Simulation summary

compound; system; functional; remark; result
the reaction SiF2* → SiF* + F* on Ir(111); -; r2SCAN+rVV10//rev-vdW-DF2; not checked against measurements; reaction energy E_rxn, non-interacting separate adsorbates 1.17 eV
pristine Cu(111); "reaction HfCp(NMe2)3 → Hf(C5H5)(NMe2)2* + NMe2* (HfCp(NMe2)3 = (cyclopentadienyl)tris(dimethylamido)hafnium) at a full inhibitor layer of trichloro(propyl)silane (bound by Si(nPr)Cl3 → SiC3H7Cl2* + Cl*; 2.0 per nm²), 1.48 nm² periodic slab model"; rev-vdW-DF2//r2SCAN+rVV10; "not checked against measurements; a product has no bond to the surface, and might desorb; other bonds change too; the inhibitors move aside, over an unknown barrier"; reaction energy to the adsorbed products, relative to the separated reactants -0.16 eV